First-principles data

Compound	System	Theory	Remark	Result
amorphous indium gallium oxide with an atomic In:Ga ratio of 1:2	O atom (bonded to 2 In and 1 Ga; 3.41 Å from the defect) at an O vacancy holding one H (charge +1; as H on metal; the missing O was bonded to 2 Ga; nearest metals Ga at 1.8 Å, Ga at 2.0 Å, Ga at 2.7 Å, In at 3.3 Å and In at 3.6 Å)	r²SCAN	not checked against measurements; a learned potential made the glass; without the cell's charged background, about 0.2 eV higher per unit of positive charge; with the core hole its sign may differ	initial-state ΔBE(O 1s) vs. the O mean in the defect-free film 0.05 eV; defect-induced initial-state shift in the O 1s binding energy of the same atom 0.02 eV
amorphous indium zinc oxide with an atomic In:Zn ratio of 2:1	O atom (neighbours Zn at 1.90 Å (which has 4 O), In at 2.18 Å (5 O), In at 2.22 Å (6 O), In at 2.40 Å (6 O)), defect-free, quenched sample 7	r²SCAN	not checked against measurements; a learned potential made the glass	initial-state ΔBE(O 1s) vs. the O mean in the defect-free film 0.48 eV
amorphous In-Ga-Zn oxide (In:Ga:Zn = 1:1:2)	O atom (bonded to 2 In and 2 Zn; 2.50 Å from the defect) at an O vacancy holding one H (charge -1; as H on metal; the missing O was bonded to 2 In and 2 Zn; nearest metals Zn at 1.7 Å, Zn at 2.0 Å, In at 2.1 Å, In at 2.1 Å and In at 3.1 Å)	r²SCAN	not checked against measurements; a learned potential made the glass; it may ionize in a larger cell; metals trap two of the electrons, and in HSE06 such forms are almost never as stable as charge +1; without the cell's charged background, about 0.2 eV higher per unit of positive charge; with the core hole its sign may differ	initial-state ΔBE(O 1s) vs. the O mean in the defect-free film 0.52 eV; defect-induced initial-state shift in the O 1s binding energy of the same atom 0.03 eV
a-In–Ga–Zn–O with cation ratio In:Ga:Zn = 4:1:1	O atom (bonded to 4 In; 2.97 Å from the defect) at interstitial H (charge +1; as a hydroxyl; nearest metals Ga at 2.7 Å, Ga at 2.7 Å, In at 2.8 Å, In at 2.8 Å and In at 3.0 Å)	r²SCAN	not checked against measurements; a learned potential made the glass; without the cell's charged background, about 0.2 eV higher per unit of positive charge; with the core hole its sign may differ	initial-state ΔBE(O 1s) vs. the O mean in the defect-free film 0.26 eV; defect-induced initial-state shift in the O 1s binding energy of the same atom -0.07 eV
amorphous indium zinc oxide with an atomic In:Zn ratio of 1:2	O atom (bonded to 2 In and 2 Zn; 3.05 Å from the defect) at interstitial H (charge +1; as a hydroxyl; nearest metals Zn at 2.3 Å, Zn at 2.4 Å, Zn at 2.6 Å, Zn at 2.6 Å and Zn at 2.6 Å)	r²SCAN	not checked against measurements; a learned potential made the glass; without the cell's charged background, about 0.2 eV higher per unit of positive charge; with the core hole its sign may differ	initial-state ΔBE(O 1s) vs. the O mean in the defect-free film 0.16 eV; defect-induced initial-state shift in the O 1s binding energy of the same atom 0.10 eV
amorphous indium zinc oxide with an atomic In:Zn ratio of 5:1	O atom (bonded to 3 In and 1 Zn; 3.82 Å from the defect) at interstitial H (charge -1; as H on metal; nearest metals In at 1.9 Å, In at 1.9 Å, In at 3.2 Å, In at 3.2 Å and In at 3.5 Å)	r²SCAN	not checked against measurements; a learned potential made the glass; usually not the lowest form at this charge; includes a lasting rearrangement of the glass; without the cell's charged background, about 0.2 eV higher per unit of positive charge; with the core hole its sign may differ	initial-state ΔBE(O 1s) vs. the O mean in the defect-free film 0.01 eV; defect-induced initial-state shift in the O 1s binding energy of the same atom 0.17 eV
a-In–Ga–Zn–O with cation ratio In:Ga:Zn = 2:3:1	O atom (bonded to 1 In and 2 Ga; 3.69 Å from the defect) at interstitial H (charge +1; as a hydroxyl; nearest metals Ga at 2.4 Å, Ga at 2.7 Å, Ga at 2.7 Å, Ga at 3.4 Å and In at 3.5 Å)	r²SCAN	not checked against measurements; a learned potential made the glass; without the cell's charged background, about 0.2 eV higher per unit of positive charge; with the core hole its sign may differ	initial-state ΔBE(O 1s) vs. the O mean in the defect-free film -0.05 eV; defect-induced initial-state shift in the O 1s binding energy of the same atom 0.21 eV
amorphous form of Ga₂O₃	O atom (bonded to 3 Ga; 2.33 Å from the defect) at an O vacancy holding two H (charge 0; as two H on metals; the missing O was bonded to 3 Ga; nearest metals Ga at 1.9 Å, Ga at 2.2 Å, Ga at 2.6 Å, Ga at 2.7 Å and Ga at 2.9 Å)	r²SCAN	not checked against measurements; a learned potential made the glass; with the core hole its sign may differ	initial-state ΔBE(O 1s) vs. the O mean in the defect-free film 0.31 eV; defect-induced initial-state shift in the O 1s binding energy of the same atom 0.49 eV
amorphous gallium zinc oxide with an atomic Ga:Zn ratio of 1:1	O atom (bonded to 1 Ga and 2 Zn; 3.44 Å from the defect) at an O vacancy with one H 3.9 Å away (charge -1; as H on metal; the missing O was bonded to 3 Ga; the metals nearest to the vacant site are Ga at 1.3 Å, Ga at 1.5 Å, Zn at 1.8 Å, Zn at 3.2 Å and Zn at 3.3 Å)	r²SCAN	not checked against measurements; a learned potential made the glass; metals trap two of the electrons; without the cell's charged background, about 0.2 eV higher per unit of positive charge; with the core hole its sign may differ	initial-state ΔBE(O 1s) vs. the O mean in the defect-free film -0.81 eV; defect-induced initial-state shift in the O 1s binding energy of the same atom -0.44 eV
a-In–Ga–Zn–O with cation ratio In:Ga:Zn = 3:1:2	O atom (of a hydroxyl; neighbours Zn at 2.07 Å (which has 4 O), Zn at 2.07 Å (4 O), In at 2.26 Å (6 O); H at 0.967 Å; 0.97 Å from the defect) at an O vacancy holding two H (charge +2; as one H on metal and a hydroxyl; the missing O was bonded to 4 In; nearest metals In at 2.1 Å, In at 2.3 Å, In at 2.3 Å, In at 2.6 Å and Ga at 3.5 Å)	r²SCAN	not checked against measurements; a learned potential made the glass; without the cell's charged background, about 0.2 eV higher per unit of positive charge; with the core hole its sign may differ	initial-state ΔBE(O 1s) vs. the O mean in the defect-free film 1.09 eV; defect-induced initial-state shift in the O 1s binding energy of the same atom 1.18 eV
a-In–Ga–Zn–O with cation ratio In:Ga:Zn = 1:3:2	O atom (bonded to 1 In, 1 Ga and 1 Zn; 3.71 Å from the defect) at an O vacancy (charge 0; the missing O was bonded to 1 In, 2 Ga and 1 Zn; nearest metals In at 1.6 Å, Ga at 2.0 Å, Zn at 2.1 Å, Ga at 2.2 Å and Zn at 3.6 Å)	r²SCAN	not checked against measurements; a learned potential made the glass; with the core hole its sign may differ	initial-state ΔBE(O 1s) vs. the O mean in the defect-free film -0.67 eV; defect-induced initial-state shift in the O 1s binding energy of the same atom -0.10 eV
amorphous Ga-Zn oxide (Ga:Zn = 2:1)	O atom (bonded to 3 Ga; 3.05 Å from the defect) at an O vacancy holding two H (charge 0; as two H on metals; the missing O was bonded to 2 Ga and 1 Zn; nearest metals Ga at 2.0 Å, Zn at 2.0 Å, Ga at 2.3 Å, Ga at 3.2 Å and Ga at 3.2 Å)	r²SCAN	not checked against measurements; a learned potential made the glass; with the core hole its sign may differ	initial-state ΔBE(O 1s) vs. the O mean in the defect-free film 0.10 eV; defect-induced initial-state shift in the O 1s binding energy of the same atom 0.12 eV
a-In–Ga–Zn–O with cation ratio In:Ga:Zn = 2:1:3	O atom (bonded to 1 In, 1 Ga and 1 Zn; to 2 In, 1 Ga and 1 Zn without the defect; 2.39 Å from the defect) at an O vacancy (charge +2; the missing O was bonded to 2 In and 1 Zn; nearest metals Zn at 2.3 Å, In at 2.3 Å, In at 2.8 Å, In at 3.1 Å and In at 3.2 Å)	r²SCAN	not checked against measurements; a learned potential made the glass; without the cell's charged background, about 0.2 eV higher per unit of positive charge; with the core hole its sign may differ	initial-state ΔBE(O 1s) vs. the O mean in the defect-free film 0.13 eV; defect-induced initial-state shift in the O 1s binding energy of the same atom 0.31 eV
amorphous In-Ga-Zn oxide (In:Ga:Zn = 2:1:1)	O atom (bonded to 2 In, 1 Ga and 1 Zn; 3.39 Å from the defect) at an O vacancy with one H 2.3 Å away (charge -1; as H on metal; the missing O was bonded to 1 In and 2 Ga; the metals nearest to the vacant site are Ga at 1.7 Å, In at 1.7 Å, Ga at 2.2 Å, Zn at 3.2 Å and In at 3.2 Å)	r²SCAN	not checked against measurements; a learned potential made the glass; it may ionize in a larger cell; metals trap two of the electrons, and in HSE06 such forms are almost never as stable as charge +1; without the cell's charged background, about 0.2 eV higher per unit of positive charge; with the core hole its sign may differ	initial-state ΔBE(O 1s) vs. the O mean in the defect-free film -0.27 eV; defect-induced initial-state shift in the O 1s binding energy of the same atom -0.17 eV
amorphous gallium zinc oxide with an atomic Ga:Zn ratio of 5:1	O atom (bonded to 3 Ga; 2.89 Å from the defect) at an O vacancy holding one H (charge -1; as H on metal; the missing O was bonded to 2 Ga and 1 Zn; nearest metals Ga at 1.6 Å, Ga at 1.6 Å, Zn at 2.3 Å, Ga at 2.9 Å and Ga at 3.1 Å)	r²SCAN	not checked against measurements; a learned potential made the glass; metals trap two of the electrons; without the cell's charged background, about 0.2 eV higher per unit of positive charge; with the core hole its sign may differ	initial-state ΔBE(O 1s) vs. the O mean in the defect-free film 0.52 eV; defect-induced initial-state shift in the O 1s binding energy of the same atom -0.01 eV
melt-quenched amorphous InGaZnO₄ (quench rate 3 K/ps)	O atom (bonded to 1 In and 2 Ga; 3.35 Å from the defect) at an O vacancy (charge +2; the missing O was bonded to 1 In, 1 Ga and 1 Zn; nearest metals In at 2.1 Å, Ga at 2.4 Å, Zn at 2.7 Å, Ga at 3.6 Å and Ga at 3.7 Å)	r²SCAN	not checked against measurements; a learned potential made the glass; includes a lasting rearrangement of the glass; without the cell's charged background, about 0.2 eV higher per unit of positive charge; with the core hole its sign may differ	initial-state ΔBE(O 1s) vs. the O mean in the defect-free film 1.08 eV; defect-induced initial-state shift in the O 1s binding energy of the same atom 0.62 eV
amorphous gallium zinc oxide with an atomic Ga:Zn ratio of 1:5	O atom (bonded to 1 Ga and 3 Zn; 2.93 Å from the defect) at interstitial H (charge -1; as a hydroxyl; nearest metals Zn at 2.3 Å, Zn at 2.3 Å, Zn at 2.4 Å, Zn at 2.4 Å and Zn at 2.5 Å)	r²SCAN	not checked against measurements; a learned potential made the glass; it may ionize in a larger cell; metals trap two of the electrons, and in HSE06 such forms are almost never as stable as charge +1; includes a lasting rearrangement of the glass; without the cell's charged background, about 0.2 eV higher per unit of positive charge; with the core hole its sign may differ	initial-state ΔBE(O 1s) vs. the O mean in the defect-free film -0.07 eV; defect-induced initial-state shift in the O 1s binding energy of the same atom -0.29 eV
amorphous indium gallium oxide with an atomic In:Ga ratio of 1:5	O atom (bonded to 4 Ga; 2.24 Å from the defect) at an O vacancy (charge +2; the missing O was bonded to 3 Ga; nearest metals Ga at 1.6 Å, Ga at 2.0 Å, Ga at 2.1 Å, In at 2.9 Å and Ga at 3.6 Å)	r²SCAN	not checked against measurements; a learned potential made the glass; without the cell's charged background, about 0.2 eV higher per unit of positive charge; with the core hole its sign may differ	initial-state ΔBE(O 1s) vs. the O mean in the defect-free film 1.03 eV; defect-induced initial-state shift in the O 1s binding energy of the same atom 0.68 eV
amorphous In-Ga-Zn oxide (In:Ga:Zn = 1:4:1)	O atom (bonded to 2 Ga and 2 Zn; 2.94 Å from the defect) at interstitial H (charge +1; as a hydroxyl; nearest metals Zn at 2.4 Å, In at 2.7 Å, In at 2.8 Å, Zn at 2.9 Å and Ga at 3.2 Å)	r²SCAN	not checked against measurements; a learned potential made the glass; without the cell's charged background, about 0.2 eV higher per unit of positive charge; with the core hole its sign may differ	initial-state ΔBE(O 1s) vs. the O mean in the defect-free film 0.55 eV; defect-induced initial-state shift in the O 1s binding energy of the same atom 0.18 eV
amorphous In-Ga-Zn oxide (In:Ga:Zn = 3:2:1)	O atom (bonded to 1 In, 1 Ga and 2 Zn; to 1 Ga and 2 Zn without the defect; 3.30 Å from the defect) at interstitial H (charge -1; as a hydroxyl; nearest metals Ga at 2.4 Å, Ga at 2.5 Å, Zn at 2.5 Å, In at 2.7 Å and In at 2.7 Å)	r²SCAN	not checked against measurements; a learned potential made the glass; it may ionize in a larger cell; metals trap two of the electrons, and in HSE06 such forms are almost never as stable as charge +1; without the cell's charged background, about 0.2 eV higher per unit of positive charge; with the core hole its sign may differ	initial-state ΔBE(O 1s) vs. the O mean in the defect-free film -0.75 eV; defect-induced initial-state shift in the O 1s binding energy of the same atom -0.57 eV
a-In–Ga–Zn–O with cation ratio In:Ga:Zn = 5:1:3	O atom (bonded to 2 In and 2 Zn; 3.34 Å from the defect) at an O vacancy holding one H (charge -1; as H on metal; the missing O was bonded to 2 In and 2 Zn; nearest metals In at 1.7 Å, In at 2.0 Å, Zn at 2.3 Å, Zn at 2.9 Å and Ga at 3.6 Å)	r²SCAN	not checked against measurements; a learned potential made the glass; it may ionize in a larger cell; metals trap two of the electrons, and in HSE06 such forms are almost never as stable as charge +1; without the cell's charged background, about 0.2 eV higher per unit of positive charge; with the core hole its sign may differ	initial-state ΔBE(O 1s) vs. the O mean in the defect-free film 0.29 eV; defect-induced initial-state shift in the O 1s binding energy of the same atom -0.13 eV
amorphous gallium zinc oxide with an atomic Ga:Zn ratio of 1:2	O atom (bonded to 2 Ga and 1 Zn; 2.82 Å from the defect) at an O vacancy with one H 2.8 Å away (charge -1; as H on metal; the missing O was bonded to 3 Ga; the metals nearest to the vacant site are Ga at 1.5 Å, Ga at 1.6 Å, Ga at 2.5 Å, Zn at 3.3 Å and Zn at 3.7 Å)	r²SCAN	not checked against measurements; a learned potential made the glass; metals trap two of the electrons, and in HSE06 such forms are almost never as stable as charge +1; without the cell's charged background, about 0.2 eV higher per unit of positive charge; with the core hole its sign may differ	initial-state ΔBE(O 1s) vs. the O mean in the defect-free film -0.07 eV; defect-induced initial-state shift in the O 1s binding energy of the same atom -0.04 eV
amorphous In-Ga oxide (In:Ga = 2:1)	O atom (bonded to 4 In; to 4 In and 1 Ga without the defect; 3.65 Å from the defect) at interstitial H (charge +1; as a hydroxyl; nearest metals In at 2.3 Å, In at 2.6 Å, In at 2.7 Å, In at 2.7 Å and Ga at 3.0 Å)	r²SCAN	not checked against measurements; a learned potential made the glass; without the cell's charged background, about 0.2 eV higher per unit of positive charge; with the core hole its sign may differ	initial-state ΔBE(O 1s) vs. the O mean in the defect-free film -0.43 eV; defect-induced initial-state shift in the O 1s binding energy of the same atom 0.00 eV
a-In–Ga–Zn–O with cation ratio In:Ga:Zn = 5:1:6	O atom (bonded to 2 In, 1 Ga and 2 Zn; to 1 In, 1 Ga and 2 Zn without the defect; 2.61 Å from the defect) at interstitial H (charge +1; as a hydroxyl; nearest metals Zn at 2.4 Å, Ga at 2.5 Å, In at 2.7 Å, In at 2.7 Å and In at 3.0 Å)	r²SCAN	not checked against measurements; a learned potential made the glass; includes a lasting rearrangement of the glass; without the cell's charged background, about 0.2 eV higher per unit of positive charge; with the core hole its sign may differ	initial-state ΔBE(O 1s) vs. the O mean in the defect-free film 0.15 eV; defect-induced initial-state shift in the O 1s binding energy of the same atom -0.23 eV